Simulation summary

Calculations on the reaction SiH3CH3* → SiH2CH3* + H* on Si-terminated MnP-type RhSi(011) (axes b < a < c) precovered with 4.4 CH2CHCH2 per nm² (slab area 1.58 × 10⁻¹⁴ cm² per cell) with rev-vdW-DF2 (remark: this method missed its lab check on clean surfaces' barriers; the barrier may be too high, as the path starts above the reactants' lowest state; the saddle is mainly another motion than the bond's breaking; it binds differently on the clean surface) yield a change in transition-state energy from the clean surface, with both energies relative to the gas of 0.86 eV. With transition-state theory on ωB97M-V//r2SCAN+rVV10, we obtain for the reaction H* + H* → H2(g) (recombinative desorption) at two bonded surface atoms (Ga-H and Sb-H) on otherwise clean GaAs(110) surface (slab model with a 1.35 nm² lateral cell) (remark: r2SCAN+rVV10 missed its lab check on barriers) a common logarithm of the reaction rate constant over the barrier (s⁻¹) at T = 400 °C of 3.4, a common logarithm of the reaction rate constant over the barrier (s⁻¹) at T = 550 °C of 5.1 and a common logarithm of the reaction rate constant over the barrier (s⁻¹) at T = 700 °C of 6.4.